Computed values

## UNi₄In (F4̄3m, #216), Ge substituting for In (GeIn), on 1 of 4 sublattice sites
PBEsol results
substitutional energy: -0.26 eV

## Zn4S3Se (Cm), Br substituting for S (site 1 of 6), 1 in 12
HSE06 results
remark: doubtful: it includes the strain energy of another functional's geometry
substitutional energy: 2.31 eV

## SnPt3S4Se4 (P-3m1)
PET-OMat-S+D3(BJ) (machine-learned potential) results
remark: doubtful: it relaxed to a cell whose proportions differ from the given one's by over 8%
G_VRH: 37.05 GPa
polycrystalline Young's modulus (Hill): 91.49 GPa
elastic constant C11: 166.1 GPa
elastic constant C12: 48.50 GPa
elastic constant C13: 31.89 GPa
elastic constant C33: 51.38 GPa

## Ni7GaAs2 (I4/mmm), (100) surface, 5.4 Å film
PBEsol results
remark: doubtful: the cells may differ in a second way, such as a distortion that only some of them made, so their differences needn't come from the stated change
workfunction: 4.62 eV

## MgZn₃Sn₂SO₇ (Cm, #8), closely spaced dopants
PBEsol results
remark: doubtful: the reference from which the result counts may be unsound
pair interaction energy (negative = attractive): -0.160 eV

## AuCuAl (Ama2)
r2SCAN results
lattice parameter along the a axis: 4.518 angstrom
unit-cell edge length b: 4.639 angstrom
unit cell dimension c: 8.224 angstrom

## Al₂SbBi, (110)-oriented film, ca. 9 Å thick
r2SCAN results
E_vac − E_CBM: 3.94 eV

## Ga₃NAsSb (Cm, #8), neutral Sb-on-Ga antisite (SbGa) (site 1 of 3), 36-atom supercell
r2SCAN+SOC results
electronic density of states near the Fermi level (within about 0.4 eV): 0.155 states/eV per atom

## Ba₄Bi₂S (C2/m, #12), (100) slab, 12.3 Å thin film
WC results
valence band maximum below the vacuum level: 1.56 eV

## AsNbO₄ (P2₁, #4), neutral missing As atom (VAs), 24-atom supercell
HISS results
theoretical highest occupied to lowest unoccupied eigenvalue gap: 2.512 eV
total spin moment per cell: 1 μB
largest atomic spin magnetic moment: 0.172 μB

## CrAg₃S₄ (I4̄2m, #121)
PBEsol+DMFT results
largest long-lived d-shell local moment in the paramagnetic state: 1.098 μB
largest instantaneous d-shell moment m_inst: 2.177 μB

## Hf₆PtIn₂ (P6̄2m, #189), neutral Hf-on-In antisite (HfIn), 27-atom supercell, referenced to the pure elements
MS0 results
remark: doubtful: it includes the strain energy of another functional's geometry
defect formation energy: 0.74 eV

## D03-ordered Fe₃Al, Co substituting for Al (CoAl), on 1 of 8 sublattice sites
PBEsol results
electronic density of states near the Fermi level (within about 0.4 eV): 1.023 states/eV per atom
spin polarisation near the Fermi level: -15.35 %
total spin moment per cell: 49.15 μB
largest atomic spin magnetic moment: 2.346 μB

## SrPdNiGa5 (Imm2), (010) surface, 17.8 Å film
PBEsol results
theoretical band gap: 0.00 eV

## Ag₂RuBr₆ (R3̄, #148), two-dimensional structure, 1-layer
r2SCAN+D3(BJ) results
largest atomic spin magnetic moment: 1.204 μB

## Pt₂Sn₃ (P6₃/mmc, #194), Sc substituting for Pt (ScPt), Sc doping level: 25%
optB88-vdW results
electronic density of states near the Fermi level (within about 0.4 eV): 0.412 states/eV per atom